crystal & case & theory & remark & result \\
\hline
the reaction Ru(cymene)* + O* → Ru* + cyclo[C(CH(CH3)2)CHCHC(CH3)(O)CHCH]* on Ru(10-15) & cymene: p-cymene & rev-vdW-DF2 & this method puts whole depositions too far uphill & energy of reaction with all species adsorbed separately 1.56 eV \\
Pca2₁ ZrO2 with 12.5% Ce on the cation sites & (001) film at 0% biaxial strain, one quasi-random Zr28Ce4O64 cell, single domain, axis 1 the long one and 3 along the polarization as counted from fluorite & r2SCAN+rVV10 & not checked against measurements & stiffness matrix element C11 348 GPa; stiffness matrix element C22 376 GPa; stiffness matrix element C33 368 GPa; stiffness matrix element C23 132 GPa; stiffness matrix element C13 116 GPa; stiffness matrix element C12 142 GPa \\
gas-phase adduct of ScBr3 with CH3OH preceding protonolysis to Sc(CH3O)Br2 and HBr & singlet & PBE0-D3(BJ)//ωB97X-D3(BJ) & not checked against measurements & relative enthalpy ΔH at 298 K (isolated reactants taken as zero) -135.9 kJ mol⁻¹ \\
Ge-doped t-Hf0.5Zr0.5O2 (P42/nmc) with 3.12% cation substitution and 3.12% of O sites vacant, the vacancies left uncompensated & stress-free, one quasi-random Zr16Hf15GeO62 cell & r²SCAN & the same calculation in r2SCAN+rVV10 missed its lab check; the tetragonal cell is distorted, and is tetragonal only on average; linear only in small fields; functionals disagree widely & mean static dielectric constant at fixed strain 44.3; lowest principal clamped static permittivity ε^S 19.5; intermediate principal low-frequency dielectric constant at constant strain, ionic plus electronic 50.0; largest principal static ε_r at constant strain 63.5 \\
the reaction Ni(CO)3* → Ni(CO)2* + CO* on Ni(111) & - & harmonic transition-state theory on RPBE//rev-vdW-DF2 & no saddle was found on the path; a reactant or product has no intact minimum & log10 of the site-normalized backward rate constant in s⁻¹ at unit coverages, 300 °C 10.8 \\
substitutional W at the Ni site 0.7 Å below the Si-terminated NiSi2(111) surface & - & BEEF-vdW on rescaled rev-vdW-DF2 geometries & the same calculation in rev-vdW-DF2 missed its lab check on pure metals & E_f(W_Ni) vs. solid W and FM bulk Ni 1.99 eV; energy change on moving the impurity to this site from an equivalent site 3.8 Å below the surface -0.26 eV \\
the reaction WO2I2* → WO2I* + I* on tetragonal WSi2(112) & - & non-spin-polarized r2SCAN+rVV10//rev-vdW-DF2 & the same calculation in rev-vdW-DF2 missed its lab check; these minima needn't be the lowest & forward activation energy from the local minimum immediately preceding the transition state 0.039 eV; barrier of the reverse reaction from the nearest minimum on the product side of the transition state 0.643 eV \\
bare Pt(111) & one impact of a neutral 6.8 eV Xe atom, incident at 30° from the normal, on a line that passes 0.85 Å from Pt at the top and 1.93 Å from Pt at the top, slab at 0 K, at the moment of the greatest force on the projectile & PBEsol on r2SCAN geometries & not checked against measurements; one trajectory, not a mean & potential energy referenced to the undisturbed surface and a distant projectile 3.16 eV \\